With r2SCAN+rVV10, we obtain for a parallel bilayer of CdI2-type PbCl2 sliding from AbC AbC to AbC BcA stacking (sites lettered from the bottom, anions in capitals) a lattice constant (fixed at the monolayer value) of 4.302 Å.